Formula; Space group; System; Functional; Remark; Result
amorphous In-Ga oxide (In:Ga = 3:1); -; "In atom (bonded to 5 O; 3.52 Å from the defect) at an O vacancy (charge 0; the missing O was bonded to 2 In and 1 Ga; nearest metals Ga at 1.6 Å, In at 2.0 Å, In at 2.2 Å, Ga at 3.0 Å and In at 3.5 Å)"; LAK on r2SCAN geometries; "such values missed their lab check, which had only other elements; a learned potential made the glass; the sign means little, as η is near 1"; quadrupole coupling constant C_Q of ¹¹⁵In -124 MHz
H interstitial defect in the vicinity of the monoclinic HfO2(001)/a-SiO2 interface; -; 4.4 Å into the amorphous SiO2 from interface 2, bonded to 1 O at charge +1, bonded to 1 Si at charge -1, Fermi level at the VBM of monoclinic HfO2, against H2 molecules; DFT (r2SCAN); "one site in one model; its depth differs with its charge; not checked against measurements"; formation energy for a defect charge of +1 -1.48 eV
reaction Rh(C2H4)2(Cp)* + O* → Rh(cyclo[CCHCHCHCH])(C2H4)2* + OH* on Rh(111); -; -; rev-vdW-DF2; this method missed its lab check; ETS − EIS, with the reactants adsorbed separately as the initial state 1.17 eV
Zn-Si co-doped wurtzite Al0.75Sc0.25N with 2.08% Zn and 2.08% Si on the cation sites; -; zero stress, one Al34Sc12SiZnN48 special quasirandom structure (SQS), single-domain; DFT (PBEsol); not checked against measurements; "piezoelectric modulus e33 2.25 C/m2; piezoelectric modulus e31 -0.72 C/m2; piezoelectric modulus e15 -0.30 C/m2; substrate-clamped piezoelectric coefficient (e31,f) -1.96 C/m2"
4H-SiC (space group P6₃mc) with 1.56% of the C atoms replaced by Ga (7.6×10²⁰ cm⁻³); -; periodic neutral impurity centers of 3m symmetry, hexagonal site with a first shell of 4 Si, pristine r2SCAN lattice vectors, non-SOC calculation; HSE06 on r2SCAN geometries; "not checked against measurements; another form is close in energy, and other methods may prefer it"; calculated Δ(EC − EV) on doping for the host-like band edges 0.127 eV
free-standing HfO2 slab (parent phase: polar orthorhombic Pca21, orientation: (101), cation layers: 8); -; polar c axis, 1 O replaced by N on the positive surface and 1 by F on the negative surface per 36 Å² cell; r2SCAN+rVV10; not checked against measurements; "⟨M–O⟩ bond length of 2-coordinated O at the positive polar (P⁺) termination 2.01 Å; average Bader charge of 2-fold coordinated O on the positive polar surface -1.29 e; ⟨M–O⟩ bond length of 3-coordinated O at the positive polar (P⁺) termination 2.12 Å; average Bader charge of 3-fold coordinated O on the positive polar surface -1.33 e"
K + Zn system (two neutral atoms in free space); -; lowest electronic state found, relative to the separated-atom limit; scalar-relativistic LDA; not checked against measurements; "interaction energy at a separation of 0.5 Å 1081.6 eV; interaction energy at a separation of 0.6 Å 574.3 eV; interaction energy at a separation of 0.7 Å 324.3 eV; interaction energy at a separation of 0.8 Å 197.1 eV; interaction energy at a separation of 0.9 Å 126.5 eV; interaction energy at a separation of 1 Å 83.47 eV"
α-Ga2O3; R-3c; Si on Ga's site, charge +1, no free-carrier scattering, 1e20 defects/cm³; r2SCAN + T-matrix and Boltzmann transport; this method missed its lab check on dopants that give free carriers; "average defect scattering rate of 1.5 THz phonons from mass contrast alone 0.081 ns⁻¹; average defect scattering rate of 2 THz phonons from mass contrast alone 0.26 ns⁻¹; average defect scattering rate of 3 THz phonons from mass contrast alone 1.5 ns⁻¹; average defect scattering rate of 4 THz phonons from mass contrast alone 7.5 ns⁻¹; average defect scattering rate of 6 THz phonons from mass contrast alone 32 ns⁻¹; average defect scattering rate of 8 THz phonons from mass contrast alone 44 ns⁻¹"
In4AsP3; P-43m; interstitial O, an ordered alloy; r2SCAN+rVV10; -; closest oxygen–phosphorus distance, charge state 0 1.59 Å
NiSi; Pnma; free-standing 0.84 nm thick (001) film, 12 atomic layers, both faces Si-terminated and cut 0.59 Å above the next Ni layer, with 5.9 Cl atoms/nm² adsorbed in an ordered layer on the top face, 300 K, current along [100]; PBEsol on rescaled r2SCAN geometries; not checked against measurements; "width-normalized ballistic conductance 4.40 G₀/nm; specific ballistic conductance Gb/A 0.409 ×10¹⁵ S/m²; Sharvin conductance per unit area relative to the bulk value 0.626; ratio of electrical conductivity to that of the bulk for a common constant relaxation time 0.315"
Ni_Ti in Al3Ti(110) (Al-terminated, site depth 4.0 Å); -; -; RPBE on rescaled rev-vdW-DF2 geometries; the same calculation in rev-vdW-DF2 missed its lab check on pure metals; E_sub (Ni replacing Ti, vs. solid Ti and FM solid Ni) 0.78 eV
reaction Ru(MeCp)2* → Ru(cyclo[C(CH2)CHCHCHCH])(MeCp)* + H* on Ru(0001); -; -; harmonic transition-state theory on RPBE//rev-vdW-DF2; -; "log10 of the reverse rate constant in s⁻¹ at 300 °C, per site at unit coverages -0.8; log10 of the reactive uptake coefficient per gas-surface collision at T = 300 °C -13.5"
gas-phase EI fragmentation pathway AlFI2 + e⁻ → AlI2 + F⁺ + 2e⁻; -; -; ωB97M-V//ωB97X-D3(BJ); not checked against measurements; thermochemical threshold Eth(0 K) 23.89 eV
gaseous BH3(NMe3); -; name: trihydrido(trimethylamine)boron; PBE0-D3(BJ)//ωB97X-D3(BJ); not checked against measurements; "vertical IE 10.05 eV; adiabatic IE 8.57 eV"
interstitial H near the interface of pseudomorphic Si0.75Ge0.25 on Si(001); -; d = 1.3 Å into Si from interface 1, 2-fold Si coordination for q = +1, 1-fold for q = -1; DFT (r2SCAN); "one site in one model; the same calculation in HSE06 missed its lab check"; effective Hubbard correlation energy U of the defect at charge 0 -0.12 eV
gas-phase reaction Al(EtCp)I2 → AlHI2 + cyclo[C(CHCH3)CHCHCHCH]; -; -; r2SCAN-D4//PBE0-D3(BJ); not checked against measurements; 298 K enthalpy of reaction 189.5 kJ/mol
clean c-TaN(100) with a distorted structure; -; "surface Ta atom (bonded to 5 N, and to C of the adsorbate; 0.5 Å below the adsorbate-free surface's top heavy atom) beside reacted acetylacetone (enol) (split into C5H7O (on Ta) and OH (on Ta)), 0.65 nm⁻² coverage"; RPBE ΔSCF on r2SCAN+rVV10 geometries; "its lab check passed, but had no case like this; the thin slab distorts; the surface is metastable, as it has a lower form; the slab is probably too thin, so it may be 0.4 eV off; its calibration, in a metal, may not carry over; other products may be lower"; Ta 4f7/2 binding energy (referenced to the Fermi level, calibrated to one measured line) 23.38 eV
InGaZnO4 (indium gallium zinc oxide); P2/m, monoclinic; Pt(Ga), Ga and Zn ordered in rows, charge +2, spin 1/2, about C1 symmetry, nucleus: Pt with 5 O at 1.85 to 2.03 Å, part of the defect and with the most spin; DD-PBE0 on HSE06 geometries; "transition-metal guests' couplings missed their lab check; much of the isotropic part may be the PAW potential's error; the orbital term is left out, and may be large"; isotropic ¹⁹⁵Pt hyperfine coupling constant A_iso -984 MHz
Ti3B4; Immm, orthorhombic; -; r2SCAN + SOC; not checked against measurements; "a-axis ρ₀λ figure of merit in the constant-mean-free-path approximation 8.60 ×10⁻¹⁶ Ω m²; ρ₀λ product along b (constant mean free path approximation) 19.6 ×10⁻¹⁶ Ω m²; product of bulk resistivity and electron mean free path for current along c, with constant mean free path 21.4 ×10⁻¹⁶ Ω m²; ρλ averaged over directions at constant λ 14.0 ×10⁻¹⁶ Ω m²"
gaseous NiBr; -; name: nickel monobromide; ωB97M-V//ωB97X-D3(BJ); -; "Ni 3d AO contribution to the ionized MO (vertical ionization) 55 %; Br 4p AO contribution to the ionized MO (vertical ionization) 44 %; r.m.s. radius of the orbital that loses an electron on vertical ionisation 1.5 Å"
polar orthorhombic (Pca21) HfO2 with Al on 18.8% of the cation sites and compensating vacancies on 4.69% of the O sites; -; zero pressure, one Hf26Al6O61 SQS; DFT-LDA; "not checked against measurements; the polar phase is strongly distorted"; "lattice parameter a 5.135 Å; unit-cell dimension along the b axis 4.918 Å; c lattice parameter 4.969 Å"
amorphous In-Ga-Zn-O (In:Ga:Zn = 5:1:6); -; "O atom (bonded to 2 In, 1 Ga and 1 Zn; 3.26 Å from the defect) at an O vacancy (charge 0; the missing O was bonded to 2 In and 1 Ga; nearest metals Ga at 1.5 Å, In at 1.8 Å, Zn at 3.2 Å, In at 3.3 Å and Zn at 3.4 Å)"; HSE06 on r2SCAN geometries; "such values missed their lab check; a learned potential made the glass; includes a lasting rearrangement of the glass"; ¹⁷O C_Q 3.96 MHz
the aqueous cleavage of the Si-O bond of SiH-O at a corner of the cage Si4O6, whose other corners bear H (a cluster model of hydrogen silsesquioxane) by water (helped by H3PO4); -; 3 further explicit waters, etchant at 1 mol/L, an alternative to the lowest path found, associative path; ωB97M-V/SMD//B3LYP-D4; this method missed its lab check; activation free energy at 25 °C (largest rise from the reactants or any earlier minimum) 56.4 kJ/mol
amorphous In-Ga-Zn-O (In:Ga:Zn = 1:1:4); -; Zn atom (bonded to 4 O at 1.95 to 2.05 Å), defect-free, melt-quenched sample 1; r2SCAN with semicore states; "such values missed their lab check; a learned potential made the glass"; C_Q(⁶⁷Zn) 19.2 MHz
cleavage of bromine from surface-bound Al(C2H5)Br, with Al(C2H5) and Br both staying adsorbed, on Al3Ta(110) terminated by aluminum; -; -; rev-vdW-DF2; "this method missed its lab check; the saddle has no imaginary mode on a rigid slab"; energy barrier for the surface reaction from the adsorbed initial state 0.41 eV
m-ZrO2(-111) hydroxylated with 4.5 bridging OH nm⁻²; -; "H2 adsorbed on a full inhibitor layer of butylphosphonic acid (bound by BuPO3H2 + OH* → PC4H10O3* + H2O; 4.5 per nm²), surface cell area 1.33 nm²"; HSE06-D3(BJ)//r2SCAN+rVV10; "r2SCAN+rVV10 missed its lab check on layers' densities and losses; the reference surface relaxed to a lower form"; molecular adsorption energy, E(surface + molecule) − E(surface) − E(molecule) -0.08 eV
PFCl⁺ → PCl⁺ + F (gas phase); -; -; ωB97M-V//ωB97X-D3(BJ); not checked against measurements; energy change on dissociation at 0 K 5.37 eV
gas-phase reaction GeCl2(OiPr)2 → GeCl2(OiPr) + OiPr; -; -; ωB97M(2)//PBE0-D3(BJ); not checked against measurements; bond dissociation enthalpy at 298 K 380.9 kJ/mol
Ru3(CO)12 in solid form; -; crystalline molecular solid, P21/c symmetry, primitive-cell Z = 4; r2SCAN-D4//rev-vdW-DF2; "the same calculation in rev-vdW-DF2 missed its lab check on differences between like compounds; melting and decomposition are ignored; this method overstates metal-organics' vapor pressures, on average over tenfold"; "decimal logarithm of the saturated vapour pressure in Pa at 0 °C -2.4; decimal logarithm of the saturated vapour pressure in Pa at 25 °C -0.6; decimal logarithm of the saturated vapour pressure in Pa at 50 °C 0.9; decimal logarithm of the saturated vapour pressure in Pa at 100 °C 3.3; sublimation point at 1 Torr 346 K"
beta-Si3N4; P63/m; S on N's site, on the N site with 3 Si neighbours at a mean 1.74 Å, net spin 1 μB at charge -2 and 0 μB at charge -3, in a metastable form at charge -2; hybrid DFT (HSE06); "it has rearranged away from the named sites; one charge is never the lowest (negative U); such energies were too low in their lab check"; "Eem for electron capture at q = -2 (vertical, if radiative) 0.27 eV; vertical optical ionization energy, electron to the conduction band, initial charge state -3 2.79 eV; vertical emission energy for radiative hole capture at charge state -3 2.98 eV; vertical valence-band-to-defect transition energy, initial charge -2 5.50 eV"
clean 2×1-reconstructed Si(001) surface; -; band of the Si-Si stretch of SiH3 bonded to Si (one mode per cell) at the reacting site after the step Si2H6(g) → Si2H5* + H* (at the two atoms of one dimer (bare Si and bare C)), 2.4 nm² surface cell; rev-vdW-DF2; "not checked against measurements; the product may have lower forms"; integrated IR absorption intensity per cell, polarised along the surface normal 2.6 km/mol
Si-O bond-breaking reaction of the SiON model cluster Si(NHSiH3)(OSiH3)(OH)-OSiH3 by acid hydrolysis with H3O⁺ as the aqueous etchant; -; extra explicit waters: 3, etchant: 1 M, mechanism: associative; LC-ωPBE-D3(BJ)/SMD//B3LYP-D4; this method missed its lab check; "activation free energy at 25 °C (largest rise from the reactants or any earlier minimum) 60.8 kJ/mol; log10 of the pseudo-first-order Eyring rate constant per bond in s⁻¹ at 25 °C and 1 mol/L etchant 2.1"